According to r²SCAN+rVV10, the ligand transfer F* + Hacac → acac* + HF, which hands acac to a top Ba atom (originally bonded to 7 F) on BaF2(111) surface (cell area 1.48 nm²) has a length of the O–Ba bond formed in the reaction, in the product geometry of 3.01 angstrom.

At the r²SCAN+rVV10//rev-vdW-DF2 level, the elementary step TiI4* → TiI3* + I* on the Al-terminated (110) surface of Al3Ti at a preadsorbed Al coverage of 17.1 nm⁻² (A = 1.4 nm²) (remark: the same calculation in rev-vdW-DF2 missed its lab check on clean surfaces' barriers; an adsorbed state may be short-lived; it may split as it lands; the saddle has no imaginary mode on a rigid slab) shows an activation energy from the adsorbed reactant of 0.05 eV.

According to DFT-r2SCAN, magnesium replacing silicon in 4H-SiC (4H polytype, charge -1, nearly C3v symmetry, local vibrational mode: the 2nd highest of 4, mostly of atoms other than the defect's Mg, in a phonon gap) (remark: its lab check passed, but had no case like this) has a change in harmonic vibrational wavenumber when magnesium-26 replaces magnesium-24 in the defect center of -1.9 cm⁻¹ and a Δν_harm (¹²C→¹³C, one C at 2.07 Å from defect Mg) of -15.4 cm⁻¹.

At the RPBE//rev-vdW-DF2 level, the fragmentation Ta(CH3)2(NH)Cl(a) → Ta(CH3)2Cl(a) + NH(a) on (10-11)-oriented ε-TaN with nitrogen termination (remark: this method puts whole depositions too far uphill) shows a reaction energy for separately adsorbed reactants and products of 0.35 eV.

According to rev-vdW-DF2//r²SCAN+rVV10, the etch step *NH2 + *NH → *N + NH3(g) (NH3 forming from NH2 and a neighbouring NH; once the site has reacted with 3 HF) on unpassivated TiN(100) surface (cell area 1.16 nm²) (remark: not checked against measurements; a higher saddle may lie on the way; the initial surface may have a lower form; the reference surface relaxed to a lower form; the saddle covers only a later part of the step) has an E_act of 0.79 eV.

At the r²SCAN+rVV10 level, polar orthorhombic (Pca21) Hf0.5Zr0.5O2 with Y on 6.25% of the cation sites and H on 3.12% of the anion sites (stress-free, one quasi-random Hf15Zr15Y2O62H2 cell, uniform polarization reversal through the tetragonal structure) (remark: not checked against measurements) shows a barrier height for polarization switching of 57.1 meV per formula unit, an energy of the polarization-reversed state with respect to the starting state, for a fixed dopant arrangement of 19.6 meV per formula unit and a Ps along c (ΔP/2) of 49.7 μC/cm2.

At the LDA on r²SCAN+rVV10 geometries level, a freestanding (010)-oriented HfO2 thin film 6 cation layers thick, cut from the ferroelectric orthorhombic Pca2_1 phase (Ps ∥ c, clean 2×1 surface supercell, 2 Al_Hf and 1 V_O per 53 Å² cell, placed in the central layers) (remark: not checked against measurements; the doped film is only metastable) shows a reaction energy for Al doping from corundum with monoclinic HfO2 as the by-product of 0.733 eV per Al.

At the HSE06 ΔSCF on r²SCAN+rVV10 geometries level, an N atom (bonded to 2 C and Hf, and to Zr of the surface; one of 2 alike) of intact adsorbed Hf(NEtMe)4 on hydroxylated monoclinic ZrO2(-111), with 4.5 bridging OH per nm² (coverage 0.75 per nm²) (remark: its lab check passed, but had no case like this; at best metastable, as a reacted form is lower; a bond of the surface opens) shows an EB(N 1s) (adsorbate-free surface E_vac = 0, calibrated to one experimental line) of 402.23 eV.

According to DFT-r2SCAN, a Ge dangling bond (backed by two Si and one Ge) with added SH near the interface of SiO2 on relaxed Si0.5Ge0.5(001) (at a depth of 0.9 Å in the Si0.5Ge0.5 from interface 1) (remark: one site in one model; the site was built around H, so may be tight; a lower structure may be missing; not checked against measurements) has an EB vs. free SH radical, positive if bound, constant charge 0 of 2.57 eV, an energy released on binding a free SH radical, EF at the VBM of Si0.5Ge0.5 of 2.57 eV, a SH-radical binding energy, positive if bound, Fermi level at the gap center of Si0.5Ge0.5 of 2.36 eV and a SH removal energy to a free SH radical with EF at the Si0.5Ge0.5 conduction-band minimum of 2.06 eV.

At the r²SCAN molecular dynamics level, a PKA on the O sublattice of InGaZnO4 (layered, Ga/Zn-ordered structure, axes b < a < c, bonded to 2 Ga and 2 Zn, 182-atom cell at 0 K, kicked about 3° off [-100], 58° from pointing at a bonded neighbour, on a line that passes 0.5 Å from the Ga atom 3.9 Å ahead) (remark: may be off, as a trajectory didn't conserve energy well) shows a maximum excursion d_max of the primary knock-on atom (PKA) following a recoil of 22.6 eV of 4.14 angstrom and a maximum excursion d_max of the primary knock-on atom (PKA) following a recoil of 24.8 eV of 4.28 angstrom.

According to r²SCAN ΔSCF, the O atom (of those within 4 Å) whose 1s level changes most at an O vacancy holding one H (charge -1; with two electrons trapped on metals) in amorphous Ga-Zn-O with Ga:Zn = 1:5 (remark: not checked against measurements; a learned potential made the glass; without the cell's charged background, about 0.2 eV higher per unit of positive charge; some sites may ionize in a larger cell; some sites aren't minima in HSE06; most sites are probably less stable than at charge +1) has a mean O 1s core-level binding-energy shift over 25 sites (relative to the O mean in the defect-free film) of -0.31 eV, an O 1s core-level binding energy shift relative to the O average in the defect-free film (minimum over 25 sites) of -1.16 eV, a XPS binding-energy shift of O 1s from the oxygen average in the defect-free film (highest value among 25 sites) of 0.93 eV, a ΔBE(O 1s) vs. the defect-free film's O mean, avg. of the 3 sites bonded to 1 Ga + 2 Zn of -0.78 eV, a ΔBE(O 1s) vs. the defect-free film's O mean, avg. of the 9 sites bonded to 1 Ga + 3 Zn of -0.04 eV and a mean shift in O 1s core-electron binding energy (ΔCEBE) across the 7 sites whose first coordination shell is 4 Zn, measured from the O average in the defect-free film of -0.47 eV.

At the ωB97M-V/SMD//B3LYP-D4 level, the second transition state in the aqueous cleavage of the Si-O bond of SiF3-OTi(OH)3 (a cluster model of a silicate of Ti) by OH⁻ (3 further explicit waters, etchant at 1 mol/L, associative path; at this point: Si-O forms) shows a bond order (Wiberg) of the Si–O linkage to the departing fragment of 0.64, an IAO-derived charge of the silicon center of 1.97 e, a leaving-oxygen IAO charge of -0.87 e and a WBI(Si–O, forming) of 0.06.

At the rev-vdW-DF2 level, Mo(N(CH3)2)4* ⟶ Mo(N(CH3)2)3* + N(CH3)2* over Mo(321) with preadsorbed C at 7.2 atoms nm⁻² (A = 1.67 nm²) (remark: the surface itself rearranges) shows a Mo-N bond length in the transition state (breaking bond) of 3.19 angstrom, a magnitude of the imaginary frequency at the transition state in the rigid-slab approximation of 29 cm⁻¹, a net atomic Bader charges summed over the adsorbate in the transition state of -0.10 e and a zero-point energy contribution to the forward activation barrier of -0.04 eV.

At the ωB97X-D3(BJ) level, the initial complex formed by InCl3 and Si2Cl6 en route to In(SiCl3)Cl2 and SiCl4 via gas-phase silylation (spin singlet) shows a r(Si–Cl) for the bond made in the reaction of 3.65 angstrom and a Mayer bond order of the new Si–Cl bond made by the reaction of 0.03.

At the DFT-HSE06 level, substitutional zinc (Zn_Hf) near the interface in an amorphous HfO2-on-In3GaZn2O8 stack, both layers amorphous (layer: amorphous HfO2, distance from interface 2: 1.7 Å, bonded atoms: 6 O) (remark: one site in one model; a metastable level; involves a charge at which the stack's own anions bond to each other; this method missed its lab check; includes rebonding) shows an optical (vertical) transition level ε_opt(+1→0) with respect to the valence band maximum of amorphous In3GaZn2O8 of 2.36 eV, an energy gained by relaxing the defect in charge state 0 from the geometry of charge state +1 of 1.50 eV, an optical (vertical) transition level ε_opt(0→+1) with respect to the valence band maximum of amorphous In3GaZn2O8 of 0.22 eV, an energy gained by relaxing the defect in charge state +1 from the geometry of charge state 0 of 0.63 eV and a mass-weighted displacement ΔQ between charge states +1 and 0 of 8.7 amu^½ Å.

At the r²SCAN with half a core hole level, an O atom (neighbours Zn at 1.96 Å (which has 4 O), Zn at 1.97 Å (4 O), Zn at 1.99 Å (4 O), Zn at 2.04 Å (4 O)) in amorphous In-Zn-O with In:Zn = 1:2 (defect-free, quenched sample 2, rearranged to a lower-energy structure, broadened by 1 eV, energy axis aligned to the experimental ZnO peak) (remark: not checked against measurements; a learned potential made the glass) shows an O K-edge absorption cross section at the 1st of 2 peaks of 1.23 Mb and an absolute height of the 2nd of 2 peaks in the oxygen K-edge absorption spectrum of 0.73 Mb.